First-principles data

r2SCAN+rVV10 predicts that the band of the O-H stretch of hydrogen-bonded OH bonded to Ru and Si (one mode per cell) at the reacting site after the step O-Ru(C5H5)(CO)2* + H2O → O-Ru(OH)(CO)2* + CpH (earlier: RuCpEt(CO)2 binds at O-H and loses Et as C2H6) on α-cristobalite SiO2(101) with 4.9 single silanols per nm² (1.6 nm² cell) (remark: not checked against measurements; the product may have lower forms) has a per-cell infrared absorption intensity for light polarized normal to the surface of 53 km/mol.

binary-encounter-Bethe (BEB) theory on G0W0 levels//ωB97X-D3(BJ) gives gaseous InMe(NHMe) (name: methyl(methylamido)indium) (remark: not checked against measurements) a Maxwellian electron-impact ionization rate coefficient at Te = 2 eV of 8.7e-16 m³/s, a Maxwellian electron-impact ionization rate coefficient at Te = 3 eV of 4.9e-15 m³/s, a Maxwellian electron-impact ionization rate coefficient at Te = 5 eV of 2.5e-14 m³/s and a Maxwellian electron-impact ionization rate coefficient at Te = 10 eV of 1.1e-13 m³/s.

PBEsol ΔSCF on r2SCAN+rVV10 geometries gives a surface Hf atom (bonded to 4 O and 2 F, and to N of the adsorbate; 1.0 Å below the adsorbate-free surface's top heavy atom) beside intact adsorbed HNMe2 on fluorinated m-HfO₂(001) with 7.6 bridging F/nm² (adsorbed at an areal density of 0.95/nm²) (remark: its lab check passed, but had no case like this; one of several forms of this termination; the surface is metastable, as it has a lower form; less sure for a transition metal in a compound) a Hf 4f7/2 BE shift from the substrate signal of -0.01 eV.

rev-vdW-DF2 gives a single Ge-for-Si substitution 5.4 Å under the terminating Sc plane of ScSi(010) (c shortest, b longest axis (c < a < b)) (remark: this method missed its lab check on pure metals; run without spin, though it may be magnetic) a substitution energy E_sub (Ge on the Si site, elemental solid reference states) of 0.02 eV.

HSE06 on r2SCAN+rVV10 geometries predicts that zb-Al₀.₇₅Sc₀.₂₅N:Mg,Ti with Mg on 8.33% and Ti on 8.33% of cation sites (relaxed lattice parameters and positions (zero stress), one Al₂₈Sc₁₂Ti₄Mg₄N₄₈ SQS, no configurational averaging) (remark: not checked against measurements) has an energy relative to the wurtzite-type (B4) structure of 118.6 meV per formula unit.

B3LYP-D4/C-PCM with no outer waters predicts that [Mn(C₂H₄NO₂)₂(H₂O)₂](aq) (distorted octahedral, sextet, ligand bound by 2 amine N and 2 carboxyl O; ligand, in any protonation state: glycinate) has a Mn–O_carboxyl bond distance of 2.174 Å, a r(Mn–N_amine) of 2.258 Å and a Mn–O(water) bond distance of 2.272 Å.

HISS predicts that nitrogen on the oxygen site near the interface of a-SiO₂ on a-InGaZnO₄ (distance to interface 1 = 5.5 Å, in a-SiO₂, Si coordination number 2) (remark: one site in one model; a metastable level in HSE06; includes a wider rearrangement of the stack; not converged with the cell's size; an unsure charge correction; the same calculation in HSE06 missed its lab check) has a +5/+4 CTL referenced to the VBM of amorphous InGaZnO₄ of 0.70 eV and a +4/+3 CTL referenced to the VBM of amorphous InGaZnO₄ of 0.59 eV.

rev-vdW-DF2 predicts that the band of the Si-H stretch of SiH bonded to Ge and two Si (one mode per cell) at the reacting site after the step BH3(g) → BH2* + H* (at two bonded surface atoms (bare Ge and bare Ge)) on otherwise hydrogen-terminated Si(110) surface (1.3 nm² per periodic cell) (remark: the product may have lower forms) has a mean internuclear distance r of the bonds taking part in the stretch of 1.507 Å.

HSE06 on r2SCAN geometries gives an In atom (bonded to 6 O at 2.11 to 2.30 Å) in amorphous InGaZnO_x (In/Ga/Zn molar ratio 3/1/1) (sample 5, generated by quenching, no defect introduced) (remark: such values missed their lab check, which had only other elements; a learned potential made the glass) a ¹¹⁵In C_Q of 170 MHz.

HSE06 ΔSCF on r2SCAN geometries predicts that an O atom (neighbours Ga at 1.95 Å (which has 5 O), In at 2.10 Å (5 O), Zn at 2.13 Å (4 O), Zn at 2.13 Å (4 O); 3.1 Å from the defect) at an O vacancy holding one H (charge +1; as H on metal; the missing O was bonded to 3 In and 1 Zn; nearest metals In at 2.2 Å, In at 2.5 Å, Zn at 2.5 Å, In at 2.5 Å and In at 3.0 Å) in amorphous In-Ga-Zn oxide (In:Ga:Zn = 1:3:6) (remark: not checked against measurements; a learned potential made the glass; without the cell's charged background, about 0.2 eV higher per unit of positive charge) has a ΔEB(O 1s) with respect to the pristine-film O average of 0.29 eV.

r2SCAN on HSE06 geometries predicts that silicon-site vanadium in 4H-SiC (4H polytype, charge 0, spin 1/2, on the quasi-cubic site of Si, about Cs symmetry, nucleus: V with 4 C at 1.95 to 1.99 Å, part of the defect and with the most spin) (remark: not checked against measurements) has a ⁵¹V nuclear quadrupole coupling constant (NQCC) of -6.59 MHz.

harmonic transition-state theory on rev-vdW-DF2 predicts that the conversion of adsorbed CCHCH₂O and adsorbed oxygen into adsorbed CCHCHO and adsorbed OH on Pt(111) (remark: this method missed its lab check on barriers) has a log10 of the forward reaction rate per site in s⁻¹ at unit coverages and 200 °C of 2.1, a log10 of the forward reaction rate per site in s⁻¹ at unit coverages and 300 °C of 4.0, a log10 of the forward reaction rate per site in s⁻¹ at unit coverages and 400 °C of 5.4 and a log10 kb (s⁻¹ per site, unit coverages) at 300 °C of -1.6.

r2SCAN+rVV10 predicts that the reaction Sb(CH3)3(g) → Sb(CH3)2* + CH3* (dissociative adsorption; Sb(CH3)2 goes to the P atom and CH3 to the In atom) at two bonded surface atoms (bare In and bare P) on clean InP(110) (1.47 nm² cell) (remark: charges from the smooth valence density) has a net Bader charge on the gas-derived atoms at the transition state of 0.07 e and a q_Bader of the atoms that came from the gas, with the products adsorbed of -0.05 e.

HISS predicts that Zr on Ga's site in zinc-blende GaP (F-43m) (net spin 0 μB at charge +1 and 1 μB at charge 0) (remark: this method missed its lab check) has a (+/0) CTL above the VBM of 1.43 eV and a (+/0) CTL below the CBM of 1.11 eV.

detailed balance with unit sticking on r2SCAN+rVV10//rev-vdW-DF2 gives SiI3OC(CH3)(CHC(CH3)(O)) adsorbed on Ni/Si-terminated NiSi(010) (axes b < a < c) (remark: the same calculation in rev-vdW-DF2 missed its lab check on binding energies; a lower, chelated state may have been missed) a log10 k_des(200 °C) in s⁻¹ of -14.5, a log10 k_des(300 °C) in s⁻¹ of -8.4 and a log10 k_des(400 °C) in s⁻¹ of -4.1.

r2SCAN ΔSCF on r2SCAN+rVV10 geometries predicts that a Cl atom (in Cl3Ti; bonded to Ti) of reacted TiCl4 (split into Cl3Ti (on Ge and Si) and Cl (on Si)) on buckled-dimer Si₀.₅Ge₀.₅(100)p(2×2) surface without adsorbates (adsorbed at an areal density of 0.82/nm²) (remark: its lab check passed, but had no case like this; one random arrangement of the alloy; other products may be lower; less sure, as electrons probably drifted into a level that the hole pulls down) has a Cl 2p3/2 binding energy (referenced to the vacuum level of the adsorbate-free surface, calibrated to one measured line) of 203.52 eV.

HSE06 on r2SCAN geometries gives Ta_Ti-doped TiO₂ anatase (I41/amd) at 6.25% Ti-site occupancy (1.8×10^21 cm^-3) (periodic charge-neutral doping, pristine r2SCAN lattice constants, SOC not included) (remark: this method missed its lab check) an electron effective mass from the plasma frequency (undoped host, rigid bands, same n) of 1.01 mₑ and an unscreened plasma frequency ħω_p (rigid-band model of the undoped host, same electron density) of 1.58 eV.

RPBE on r2SCAN geometries gives Pd-for-W substitution in amorphous W₆₄B₂₀N₁₆ (site-averaged) (remark: not checked against measurements; a learned potential made the glass) a site-substitution energy against elemental bulk Pd and W of 0.46 eV.

r2SCAN+rVV10 predicts that originally adsorbate-free amorphous InGaZnO₄ following an uptake of 3.4 HF per nm² (1.16 nm² slab cell) (remark: a rebuilt layer, which a real surface needn't reach; one patch of a glass that a learned potential made) has a Q_Bader (mean) of added H bound to 1 O of 0.62 e and a mean H-O bond length for added H bonded to 1 O of 0.973 Å.

harmonic transition-state theory on optB88-vdW//rev-vdW-DF2 gives the reaction AlH(CH3)2* → AlH(CH3)* + CH3* on Al-terminated γ-TiAl(110) precovered with 3.7 CH3CH(CH3)O per nm² (1.37 nm² cell) (remark: the same calculation in rev-vdW-DF2 missed its lab check on clean surfaces' barriers; the layer rearranges into a higher form than its reference, and a lower one may exist; the search may have missed a lower arrangement of the layer; the barrier may be far too high, as the top wasn't joined to the reactant; no saddle, as the path falls straight to the products; further bonds break past the saddle) a log10 kb (s⁻¹ per site, unit coverages) at 300 °C of -0.3.

r2SCAN+rVV10//rev-vdW-DF2 predicts that the reaction CCHCHCHC* → CCHCHCC* + H* on Al/Ir-terminated IrAl(110) precovered with 15.6 Al per nm² (1.02 nm² cell) (remark: the same calculation in rev-vdW-DF2 missed its lab check on clean surfaces' barriers; the surface itself rearranges) has an activation energy from the adsorbed reactant of 2.11 eV, a transition-state energy relative to the separately adsorbed products of 1.39 eV and a transition-state energy relative to that on the clean surface, both referenced to the gas phase of 0.35 eV.

r2SCAN+rVV10 gives the reaction Se-Se + HBr → Se-Br + H-Se of one molecule with one Se-Se bond in amorphous GeSe2 (at one 2.34 Å bond picked as typical, with the attacked Se bonded to 1 Se and 1 Ge, and the leaving Se to 1 Se and 1 Ge at an angle of 102° to the bond) (remark: a learned potential made the glass; the highest of 2 saddles; the attacked bond doesn't fully break) a theoretical HOMO–LUMO gap of the transition-state cell at Γ of 1.01 eV.

optB88-vdW//rev-vdW-DF2 predicts that Al(C₂H₅)₃ on Al/Cu-terminated θ-CuAl₂(101) (remark: the same calculation in rev-vdW-DF2 missed its lab check on binding energies; some starts fell apart, so it may be short-lived) has a harmonic Gibbs free energy of adsorption at 10 Pa and 200 °C of 0.15 eV, a harmonic Gibbs free energy of adsorption at 10 Pa and 300 °C of 0.43 eV and a harmonic Gibbs free energy of adsorption at 10 Pa and 400 °C of 0.70 eV.

CCSD(T)//ωB97X-D3(BJ) gives the gas-phase dissociation Ir(CO)(PMe3) → Ir(CO) + PMe3 (remark: not checked against measurements) a dissociation energy at 0 K of 2.34 eV.

LDA on rescaled PBEsol geometries gives the Co solute atom at the (111) surface of cubic Cu (Fm3̄m) (Co_ad attached to the A step, unreconstructed (557) vicinal with 12.4 Å wide terraces, step coverage 1 Co per 7.6 Å) a Co magnetic moment of 1.6 μ_B.

hybrid DFT (HSE06) predicts that a Ge vacancy near the interface of HfO2 on Ge(001) (7.5 Å into the Ge from interface 1, the upper (001) face of Ge against HfO2, at a site bonded to 4 Ge) (remark: one site in one model) has a total spin magnetic moment (q = -3) of 1 μ_B, a minimum Ge–Ge distance across the vacancy (q = -3) of 3.06 Å and a highest Hirshfeld atomic spin density, on Ge, q = -3 of 0.22 μ_B.

DFT (r2SCAN) predicts that sulfur at the coincidence-lattice interface between the (111) face of Cu and the (110) face of Mo (1.11 nm² of interface per solute atom, supercell with 10:8 surface cells, rotation angle 5.3°, in-plane strains in Mo of 0.3% and -1.7%) (remark: this method missed its lab check; an idealized interface, with no sites tried inside the Mo; the conductor would break within itself first) has a Δ(2γ_int) per solute atom in the Rice-Wang model, solute on the Cu fracture surface (negative = embrittling) of -1.49 eV and a segregation-induced change in ideal work of fracture per unit area, solute ending up on the Cu fracture surface of -0.22 J m-2.

optB86b-vdW predicts that an antiparallel bilayer of H-WTe2 on PtS2 in AbC BaB stacking (sites lettered from the bottom, anions in capitals, strained to a common lattice) (remark: not checked against measurements) has a theoretical band gap of 0.4 eV.

DFT (r2SCAN) predicts that wurtzite ZnO co-doped with Li (8.33% of cation sites) and Y (8.33% of cation sites) (0 GPa, one Zn₄₀Li₄Y₄O₄₈ quasirandom supercell, spatially uniform +P to −P switching through P6_3/mmc) (remark: the same calculation in r2SCAN+rVV10 missed its lab check; real films switch at far lower fields) has an intrinsic coercive field from the maximum slope of the switching path, forward of 11.7 MV/cm and a homogeneous-switching coercive field from the path's steepest slope, backward of 12.0 MV/cm.

optB88-vdW//rev-vdW-DF2 gives the reaction Ti(CH3)2Cp2* → Ti(cyclo[CCHCHCHCH])(CH3)2(Cp)* + H* on Si-terminated C54-TiSi2(111) precovered with 3.9 N(CH3)2 per nm² (slab cell with a surface area of 1.82 nm²) (remark: the same calculation in rev-vdW-DF2 missed its lab check on clean surfaces' barriers; the surface itself rearranges; the layer rearranges into a higher form than its reference, and a lower one may exist; the search may have missed a lower arrangement of the layer; the barrier may be far too high, as the top wasn't joined to the reactant; no saddle, as the path falls straight to the products) a proposed-path barrier height above the adsorbed initial state of 2.33 eV and a maximum energy along the proposed reaction path, relative to the gas-phase reactant of 1.57 eV.

DFT (r2SCAN) gives Ga vacancy near the interface of coherently strained Al₀.₅Ga₀.₅N on GaN(0001) (in Al₀.₅Ga₀.₅N, 4.1 Å from interface 1 (GaN (0001), Ga face, against Al₀.₅Ga₀.₅N), 4 N first neighbours) (remark: one site in one model; a metastable level in HSE06; the defect moves or rebonds away from this site; the same calculation in HSE06 missed its lab check) a trap energy ET − EV for the +3/+2 transition, with respect to the GaN valence band of 0.40 eV.

harmonic transition-state theory on r2SCAN+rVV10//rev-vdW-DF2 predicts that the reaction SiH3N(CH3)2* → N(CH3)2* + SiH3* on Co/Si-terminated CoSi(100) precovered with 4.3 PF3 per nm² (1.17 nm² cell) (remark: the same calculation in rev-vdW-DF2 missed its lab check on clean surfaces' barriers; only an estimate, as no saddle converged; the slab's lower magnetic state isn't used; may be too fast, as any rise to the separated fragments isn't counted) has a base-10 logarithm of the reaction probability per incident gas molecule at 300 °C, if not blocked by the layer of -11.7.